Compound & Functional & Remark & Result \\
\hline
reaction MoO(Cp)* → MoO* + (Cp)* on Mo(321) & harmonic transition-state theory on r2SCAN+rVV10//rev-vdW-DF2 & the same calculation in rev-vdW-DF2 missed its lab check on barriers & base-10 logarithm of the forward reaction rate constant in s⁻¹ at 200 °C 8.2; base-10 logarithm of the forward reaction rate constant in s⁻¹ at 300 °C 9.0; base-10 logarithm of the forward reaction rate constant in s⁻¹ at 400 °C 9.6; common logarithm of the rate constant of the back reaction in s⁻¹ per site, at 300 °C and unit coverages 5.7 \\
Ru–I bond scission of RuI* to Ru* + I* over Ru(0001) & harmonic transition-state theory on r2SCAN+rVV10//rev-vdW-DF2 & the same calculation in rev-vdW-DF2 missed its lab check on barriers; a pose with a barely broken bond is lower; an earlier saddle may be higher & base-10 logarithm of the forward reaction rate constant in s⁻¹ at 200 °C 12.4; base-10 logarithm of the forward reaction rate constant in s⁻¹ at 300 °C 12.4; base-10 logarithm of the forward reaction rate constant in s⁻¹ at 400 °C 12.4 \\